V6Ru5Pt (space group Cmmm) | r²SCAN | volume magnetization μ0M 0.49 T | spin polarization ratio at the Fermi level 65 %
TlMnCrI₆ (space group P312) | r²SCAN+U+rVV10 | volume magnetization μ0M 0.27 T
Fe₂CoAl (space group Pmmm) | r²SCAN | volume magnetization μ0M 1.55 T | spin polarization ratio at the Fermi level -45 %
Mn3CrSe8 (space group R-3m) | r²SCAN+rVV10 | volume magnetization μ0M 0.51 T | spin polarization ratio at the Fermi level 51 %
Sr2Sc2Sb2S (space group I4/mmm) | r²SCAN+rVV10 | volume magnetization μ0M 0.084 T | spin polarization ratio at the Fermi level 58 %
CoRh₂Pt₅ (space group Fmmm) | r²SCAN | volume magnetization μ0M 0.62 T | spin polarization ratio at the Fermi level -15 %
Rh2PtIn (space group I-4m2) | r²SCAN | volume magnetization μ0M 0.23 T | spin polarization ratio at the Fermi level 43 %
TaNi₂Au (space group I-4m2) | r²SCAN | volume magnetization μ0M 0.056 T | spin polarization ratio at the Fermi level 31 %
Tl₂Pu₂TeSe₆ (space group C2/m) | r²SCAN+rVV10 | volume magnetization μ0M 0.34 T
La₅Cu₂In (space group I4/mcm) | r²SCAN | volume magnetization μ0M 0.037 T | spin polarization ratio at the Fermi level 0.0 %
Ba₂AlGe (space group Amm2) | r²SCAN | volume magnetization μ0M 0.063 T | spin polarization ratio at the Fermi level -11 %
KLaPuBr6 (space group P-31c) | r²SCAN+rVV10 | volume magnetization μ0M 0.20 T